Computed values

V2Ti2ZrN5 in I4/mmm, tetragonal by r2SCAN meta-GGA -> formation energy -1.57 eV atom⁻¹
BaAu4Bi in F-43m, Ga substituting for Au, 1 in 16 by r²SCAN+SOC -> average DOS within approximately ±0.4 eV of the Fermi level 0.301 states/eV per atom
Zn6Zr5Y (001) surface in Immm, orthorhombic, thickness t = 21.2 Å by r²SCAN+SOC (remark: doubtful: it includes the strain energy of another functional's geometry) -> surface formation energy 1.80 J/m2
In5Hf3 in Cmmm, orthorhombic by GGA-PBEsol -> bulk modulus B_0 97 GPa
GaZnAuTi in Pmmm, orthorhombic, neutral Zn antisite on the Ga site (Zn_{Ga}), 32-atom supercell by r2SCAN meta-GGA -> mean outward relaxation of the nearest neighbours around the defect -0.014 Å, largest displacement of a host atom 0.043 Å
InAgMg2Se4 (010) surface in Cm, monoclinic, thickness t = 4.3 Å by r2SCAN meta-GGA -> surface formation energy 0.37 J/m2
AlIrF6 in R-3, rhombohedral, Mn atom occupying an Ir lattice site (Mn_{Ir}), 1 in every 4 substituted by r2SCAN meta-GGA -> substitutional energy -5.02 eV
CaO4 in P2/m by SevenNet-0 (machine-learned potential) (remark: doubtful: it relaxed to a cell whose proportions differ from the given one's by over 8%; without LO-TO splitting) -> highest Γ-point phonon frequency 1468 cm-1